{"formula": "uncovered (111) face of In₂O₃ in its bixbyite form", "case": "C atom (bonded to H and 2 C) of intact adsorbed acetylacetone (enol), coverage = 0.56/nm2", "xc": "r²SCAN+rVV10", "remark": "at best metastable, as a reacted form is lower", "r(C-H) [Å]": 1.08, "minimum bond distance r_min(C–C) [Å]": 1.35, "max. C-C bond distance [Å]": 1.50, "height along the surface normal, measured from the adsorbate-free slab's topmost heavy atom [Å]": 1.9}
{"formula": "Ir(111), with a quarter layer of O in fcc hollows (2×2)", "case": "C atom (in C4H11NSi; bonded to 3 H and C; one of 2 alike) of reacted SiH3(NEt2) (split into C4H11NSi (on Ir and O), OH (with O from the slab, with no bond to the surface) and H (on Ir)), coverage 0.98 per nm²", "xc": "r²SCAN+rVV10", "remark": "other products may be lower", "r(C-H) [Å]": 1.09, "C-C bond distance [Å]": 1.52, "height along the surface normal, measured from the adsorbate-free slab's topmost heavy atom [Å]": 3.3}
{"formula": "hydroxylated (1̄11) surface of monoclinic HfO₂ (2.3 terminal OH/nm², 2.3 bridging OH/nm², 2.3 H₂O/nm²)", "case": "C atom (in C2H6Ga; bonded to 3 H and Ga; one of 2 alike) of the adsorbed product of the step O-H* + GaMe3 → O-GaMe2* + CH4, coverage = 0.76/nm2", "xc": "r²SCAN+rVV10", "remark": "the product may have lower forms", "r(C-H) [Å]": 1.09, "r(C-Ga) [Å]": 1.96, "height along the surface normal, measured from the adsorbate-free slab's topmost heavy atom [Å]": 2.3}
{"formula": "clean (112̄0) surface of the 4H polytype of SiC", "case": "C atom (in C2H5; bonded to 2 H and C, and to Si of the surface) of reacted ZnEt2 (split into C2H5Zn (on C and Si) and C2H5 (on Si)), coverage = 0.93/nm2", "xc": "r²SCAN+rVV10", "remark": "other products may be lower", "r(C-H) [Å]": 1.09, "C-C bond distance [Å]": 1.53, "carbon–silicon bond distance to the surface [Å]": 1.89, "height along the surface normal, measured from the adsorbate-free slab's topmost heavy atom [Å]": 1.6}
{"formula": "bare β-Si3N4(10-10)", "case": "C atom (in C3H9Si; bonded to 3 H and Si; C-Si 1.88 Å) of reacted SiMe3Cl (split into C3H9Si (on N) and Cl (on Si)), coverage 0.76 per nm²", "xc": "r²SCAN+rVV10", "remark": "other products may be lower", "r(C-H) [Å]": 1.09, "height along the surface normal, measured from the adsorbate-free slab's topmost heavy atom [Å]": 2.5}
{"formula": "hydroxylated anatase TiO2(001), with 4.7 terminal OH per nm²", "case": "C atom (in C4H8O; bonded to 2 H and 2 C; one of 2 alike) of reacted butanal (turned into C4H9O2 (with OH from the slab, on Ti)), coverage 0.78 per nm²", "xc": "r²SCAN+rVV10", "remark": "the real surface's full reconstruction is left out; other products may be lower", "r(C-H) [Å]": 1.09, "minimum bond distance r_min(C–C) [Å]": 1.52, "max. C-C bond distance [Å]": 1.53, "height along the surface normal, measured from the adsorbate-free slab's topmost heavy atom [Å]": 2.1}
{"formula": "(101)-oriented α-cristobalite SiO₂ with a single-silanol surface concentration of 4.9 × 10¹⁴ cm⁻²", "case": "C atom (in C10H10O3Sc; bonded to H and 2 C; C-C 1.35 to 1.47 Å) of the adsorbed product of the step O-Sc(C5H5)2* + O3 → O-Sc(C5H5)(C5H5O3)* (earlier: ScCp3 binds at O-H and loses Cp as CpH), coverage = 0.61/nm2", "xc": "r²SCAN+rVV10", "remark": "the product may have lower forms", "r(C-H) [Å]": 1.08, "height along the surface normal, measured from the adsorbate-free slab's topmost heavy atom [Å]": 3.2}
{"formula": "clean a-Al₂O₃ slab", "case": "C atom (in C4H12NSi; bonded to 3 H and Si; one of 2 alike) of reacted SiMe3(NMe2) (split into C4H12NSi (on Al and O) and CH3 (on Al)), coverage = 0.90/nm2", "xc": "r²SCAN+rVV10", "remark": "one small patch, and a learned potential made the glass; other products may be lower", "r(C-H) [Å]": 1.09, "r(C-Si) [Å]": 1.85, "height along the surface normal, measured from the adsorbate-free slab's topmost heavy atom [Å]": 1.5}
{"formula": "bare Cu(111)", "case": "C atom (bonded to 2 H, C and S; one of 2 alike) of intact adsorbed Et2S, coverage 1.14 per nm²", "xc": "r²SCAN+rVV10", "r(C-H) [Å]": 1.09, "C-C bond distance [Å]": 1.51, "r(C-S) [Å]": 1.83, "height along the surface normal, measured from the adsorbate-free slab's topmost heavy atom [Å]": 3.1}